Cd$_2$ZnS$_3$ (P6$_3$mc), (10$\bar{1}$0) slab, slab thickness = 6.9 Å | HSE12 | ionization energy: 6.7 eV
SrTe$_3$ (P$\bar{4}$2$_1$m), (100) slab, slab thickness = 15.5 Å | HSE06 (remark: doubtful: it includes the strain energy of another functional's geometry) | surface energy: 0.1 J/m²
Hf2TaSn2Se10 (C2/m), sheet, 2 layers | rVV10 (remark: doubtful: the cells may differ in a second way, such as a distortion that only some of them made, so their differences needn't come from the stated change) | work function: 5.7 eV
SmVO$_4$ (samarium orthovanadate), film, in (101) orientation,, thickness: approx. 9 Å | HISS | largest spin moment on one atom: 4.885 μB
SbAt$_3$ (R$\bar{3}$), freestanding sheet, 2-layer | PET-MAD-S 1.6+D3(BJ) (machine-learned potential) | cleavage energy: 0.3 J/m²
Ti$_3$Mo (Imma) | EAM (force field) (remark: doubtful) | shear modulus (Hill average): 52.29 GPa | Young's modulus (Hill average): 139.1 GPa | Poisson's ratio (Hill average): 0.330 | longitudinal speed of sound in a polycrystal: 5.947 km/s | transverse speed of sound in a polycrystal: 2.997 km/s | elastic Debye temperature: 388.5 K; vs measured: Ti0.75Mo0.25 (alloy, bcc (β), Im-3m): Debye temperature = 320 K (calorimetric, low-temperature specific heat)
Rb$_2$CuTaS$_4$ (Fddd) | LDA | computed widest gap near the Fermi level: 2.301 eV | computed gap between filled and empty levels: 2.301 eV
LaMnF$_5$ (C2/c), Ca atom occupying a La lattice site (Ca$_\text{La}$), 1 of 4 replaced | DD-PBE0 (remark: not the ground state) | computed widest gap near the Fermi level: 5.453 eV | computed gap between filled and empty levels: 1.213 eV | net spin moment of the cell: 19 μB | largest spin moment on one atom: 4.302 μB
K$_3$AgF$_4$ (P6$_3$/mmc) | HSE06 (remark: doubtful: the cell and its end members may not have kept one structure) | energy of mixing from AgF and KF in the P63/mmc structure: 17.74 meV/atom
MoPt$_7$ (I4/mmm), neutral Mo vacancy defect (Vac$_\text{Mo}$), 40-atom cell, Pt-rich growth conditions | PET-MAD-S 1.6 (machine-learned potential) | formation energy: -0.1 eV
Ruddlesden-Popper Ba$_2$ZrO$_4$, Ca atom occupying a Zr lattice site (Ca$_\text{Zr}$), 1 of 5 replaced | TM (remark: doubtful: it includes the strain energy of another functional's geometry) | substitution energy: 6.8 eV
RbNaTa2O6 (P4/mmm), Cs substituting for Rb, 1 in 4 | PBEsol | computed widest gap near the Fermi level: 2.083 eV | computed gap between filled and empty levels: 2.083 eV
InTaO4 (Cmmm), (100) surface, 10.1 Å film | PBEsol | ionization energy: 6.5 eV
Fe6Ga (R-3m), (0001) surface, 17.1 Å film | PBEsol (remark: doubtful) | spin polarisation near the Fermi level: -9.46 %
ScAgTe2 (P-421m), (001) surface, 13.7 Å film | HSE06 | computed band gap: 1.5 eV
CoPt (P4/nmm), (001) surface, 14.4 Å film | PET-OMat-S (machine-learned potential) | surface energy: 1.8 J/m²
Fe$_3$Pt$_5$ (P2/m), Ir atom occupying a Pt lattice site (Ir$_\text{Pt}$) (site 4 of 4), 1 of 20 replaced | PBEsol | lattice constant a: 5.376 Å | lattice constant b: 3.818 Å | lattice constant c: 5.390 Å | mean distance from the doped site to its 12 nearest neighbours: 2.678 Å | change in volume per atom: -0.346 %
Al$_3$GaSb$_3$As (R3m), neutral Al on the As site (Al$_\text{As}$), 32-site supercell | PBEsol (remark: doubtful: the moment doesn't fit the electron count, so bands are partly filled on this k-mesh) | net spin moment of the cell: 0.887 μB | largest spin moment on one atom: 0.053 μB
Ga$_3$Al$_2$P$_3$Sb$_2$ (R3m), (11$\bar{2}$0) slab, slab thickness = 8.1 Å | HSE06 | ionization energy: 5.4 eV
Sc$_2$CoAl$_4$Ge$_2$ (I4/mmm), Si atom occupying a Ge lattice site (Si$_\text{Ge}$), 1 of 8 replaced | r2SCAN | density of states within about 0.4 eV of the Fermi level: 0.282 states/eV per atom
Ca$_3$Ga$_2$Ge$_2$ (Immm), (100) slab, slab thickness = 10.1 Å | PBEsol | density of states within about 0.2 eV of the Fermi level: 0.750 states/eV per atom
Zr$_2$InC (R$\bar{3}$m), Sn atom occupying an In lattice site (Sn$_\text{In}$), 1 of 7 replaced | HISS | density of states within about 0.4 eV of the Fermi level: 0.203 states/eV per atom
AgIn (P6/mmm), (10$\bar{1}$0) slab, slab thickness = 18.1 Å | HSE06 | density of states within about 0.2 eV of the Fermi level: 0.351 states/eV per atom
Ni$_3$CuAl$_4$ (Pmmm), Zn atom occupying an Al lattice site (Zn$_\text{Al}$) (next to 8 Ni), 1 of 16 replaced | SevenNet-l3i5 (machine-learned potential) | substitution energy: 0.7 eV
Pd2Au2AgCu2 (C2/m) | EAM (force field) | lowest optical phonon at the zone centre (negative if imaginary): 69.74 cm⁻¹
Ti$_3$Bi (I4/mcm), (100) slab, slab thickness = 10.7 Å | PBEsol | surface energy: 1.3 J/m²
LaNiAu$_2$ (Cmcm), (001) slab, slab thickness = 11.2 Å | HSE06 | density of states within about 0.2 eV of the Fermi level: 0.286 states/eV per atom
Cs$_4$Mg$_2$SnSi (Amm2) | BEEF-vdW | bulk modulus: 10 GPa
PdTe$_5$ (P2/m), (100) slab, slab thickness = 20.3 Å | HSE06 (remark: doubtful: it includes the strain energy of another functional's geometry) | surface energy: 0.3 J/m²
Mn2CoAl (F-43m), Mg substituting for Al, 1 in 8 | r2SCAN (remark: doubtful: the run may have ended in a false, metastable or unconverged electronic or spin state) | lattice constant a: 5.918 Å | mean distance from the doped site to its 8 nearest neighbours: 2.607 Å | change in volume per atom: 0.583 %
tetragonal palladium difluoride | WC | density of states within about 0.2 eV of the Fermi level: 0.848 states/eV per atom
SrMgPtGa$_2$ (C2) | HSE06 | density of states within about 0.4 eV of the Fermi level: 0.419 states/eV per atom